Sb_4 cluster on the clean AlN(10-10) surface, most stable isomer lying flat on the surface
functional: r2SCAN+rVV10
shortest intracluster Sb–Sb distance: 2.93 Å
shortest adsorbate–N(surface) distance: 2.19 Å
cluster charge by Bader (QTAIM) partitioning: -0.46 e
net spin magnetization of the cluster by Hirshfeld partitioning: 0.0 μ_B
adhesion energy relative to the free cluster frozen in its supported geometry (positive = bound): 8.50 eV

5-atom Sb cluster on the unpassivated (001) surface of β-Mo2N-type tetragonal W2N, most stable isomer lying flat on the surface
functional: PBEsol
remark: the surface is metastable, as it has a lower form
shortest intracluster Sb–Sb distance: 2.80 Å
shortest adsorbate–W(surface) distance: 2.78 Å
cluster charge by Bader (QTAIM) partitioning: -0.91 e
net spin magnetization of the cluster by Hirshfeld partitioning: 0.0 μ_B
adhesion energy relative to the free cluster frozen in its supported geometry (positive = bound): 17.99 eV

Sb_2/β-Mo2N(001) (bare surface), most stable isomer lying flat on the surface
functional: PBEsol
shortest intracluster Sb–Sb distance: 3.37 Å
shortest adsorbate–N(surface) distance: 2.32 Å
cluster charge by Bader (QTAIM) partitioning: -0.25 e
net spin magnetization of the cluster by Hirshfeld partitioning: 0.0 μ_B
adhesion energy relative to the free cluster frozen in its supported geometry (positive = bound): 6.72 eV

a 6-atom Sb cluster on α-cristobalite SiO2(101) with 4.9 F per nm², lowest flat-lying form
functional: r2SCAN+rVV10
remark: the flat form isn't level
shortest intracluster Sb–Sb distance: 2.67 Å
shortest adsorbate–F(surface) distance: 3.46 Å
cluster charge by Bader (QTAIM) partitioning: 0.13 e
net spin magnetization of the cluster by Hirshfeld partitioning: 0.1 μ_B
adhesion energy relative to the free cluster frozen in its supported geometry (positive = bound): 0.64 eV

Sb ad-cluster of 6 atoms on a freestanding MoS2 sheet one layer thick, lacking one in 16 of its top S atoms, most stable isomer lying flat on the surface
functional: r2SCAN+rVV10
remark: the flat form isn't level
shortest intracluster Sb–Sb distance: 2.66 Å
shortest adsorbate–S(surface) distance: 3.27 Å
cluster charge by Bader (QTAIM) partitioning: 0.30 e
net spin magnetization of the cluster by Hirshfeld partitioning: 0.1 μ_B
adhesion energy relative to the free cluster frozen in its supported geometry (positive = bound): 1.14 eV

cluster of 5 Sb atoms on a 1L h-BN sheet, most stable isomer lying flat on the surface
functional: r2SCAN+rVV10
shortest intracluster Sb–Sb distance: 2.65 Å
shortest adsorbate–N(surface) distance: 3.55 Å
cluster charge by Bader (QTAIM) partitioning: 0.07 e
net spin magnetization of the cluster by Hirshfeld partitioning: 1.0 μ_B
adhesion energy relative to the free cluster frozen in its supported geometry (positive = bound): 0.74 eV